Q: What does DFT (r2SCAN) give for Ba2CdTeO6 [Fm-3m]?
A: The electron effective mass is 0.27 m₀.

Task: estimate the DFT (r2SCAN) result for spinel N4Si3.
Answer: electron effective mass 0.40 m₀
In the lab, N4Si3 (amorphous) shows an electron mass of 0.5 m_e (film, approximate value).

Task: estimate the r2SCAN+rVV10 result for AsBrCdHg [Pmma, #51].
Answer: electron effective mass 0.19 m₀

Task: estimate the DFT (r2SCAN) result for O3PdSr2 [Immm, #71].
Answer: electron effective mass 0.52 m₀

Q: What does r2SCAN+rVV10 give for chalcopyrite AgAlSe2 [I-42d]?
A: The electron effective mass is 0.17 m₀.

Task: estimate the DFT (r2SCAN) result for CdI4Sn [Pmma, #51].
Answer: electron effective mass 0.26 m₀

Q: What does r2SCAN+U give for rhombohedral double perovskite La2MnNiO6?
A: The electron effective mass is 1.29 m₀.

Task: estimate the DFT (r2SCAN) result for AsBiGeO6 [P1, #1].
Answer: electron effective mass 1.12 m₀

Q: What does r2SCAN+rVV10 give for AgBi2K5 [R-3m, #166]?
A: The electron effective mass is 0.16 m₀.

Task: estimate the r2SCAN+rVV10 result for CrGa2S4 [C2/m, #12].
Answer: electron effective mass 0.39 m₀

Q: What does DFT (r2SCAN) give for K2ZnSbCl [P63/mmc]?
A: The electron effective mass is 0.09 m₀.

Q: What does r2SCAN+D4 give for BC2N [P2221, #17]?
A: The electron effective mass is 0.42 m₀.

Task: estimate the r2SCAN+rVV10 result for I4MgMn [R-3m, #166].
Answer: electron effective mass 1.44 m₀

Q: What does DFT (r2SCAN) give for CaN2Ti [Pmmn, #59]?
A: The electron effective mass is 0.36 m₀.

Q: What does r2SCAN+rVV10 give for AgSeTl [Pnma, #62]?
A: The electron effective mass is 0.26 m₀.

Q: What does r2SCAN+D4 give for ordered GeTe0.8Se0.2 [R3m, #160]?
A: The electron effective mass is 0.20 m₀.

Q: What does r2SCAN+rVV10 give for K2PtBr4 [P4/mmm]?
A: The electron effective mass is 0.69 m₀.

Q: What does DFT (r2SCAN) give for Dion–Jacobson layered perovskite Ba2CsNb3O10?
A: The electron effective mass is 0.46 m₀.

Task: estimate the r2SCAN+rVV10 result for CaS4Sb2 [R-3m, #166].
Answer: electron effective mass 0.34 m₀

Q: What does r2SCAN+rVV10 give for Cs2Sn2S3 [I213]?
A: The electron effective mass is 0.67 m₀.

Q: What does DFT (r2SCAN) give for post-perovskite Al2O3?
A: The electron effective mass is 0.39 m₀.

Q: What does DFT (r2SCAN) give for stannite-type Cu2GeS4Zn?
A: The electron effective mass is 0.20 m₀.

Task: estimate the r2SCAN+rVV10 result for LiNiScSn [F-43m, #216].
Answer: electron effective mass 1.00 m₀

Q: What does r2SCAN+rVV10 give for O5SbV [P21/m, #11]?
A: The electron effective mass is 4.83 m₀.

Q: What does DFT (r2SCAN) give for B3Ca4LiN6 [Im-3m, #229]?
A: The electron effective mass is 0.44 m₀.

Q: What does r2SCAN+rVV10 give for Cl2SeTl4 [Cc, #9]?
A: The electron effective mass is 0.34 m₀.

Task: estimate the DFT (r2SCAN) result for Na2O6TeZr [P21/c, #14].
Answer: electron effective mass 0.55 m₀

Task: estimate the DFT (r2SCAN) result for AcAsO4 [I41/a, #88].
Answer: electron effective mass 0.41 m₀

Task: estimate the DFT (r2SCAN) result for M'-type O4TaY.
Answer: electron effective mass 1.88 m₀

Task: estimate the r2SCAN+D4 result for BiIS [P3m1, #156].
Answer: electron effective mass 1.47 m₀

Q: What does r2SCAN+rVV10 give for zinc-blende InP?
A: The electron effective mass is 0.09 m₀.
As measured, it has an electron mass of 0.077 m_e (at Γ).

Task: estimate the DFT (r2SCAN) result for Li4O6TeZn [C2, #5].
Answer: electron effective mass 0.59 m₀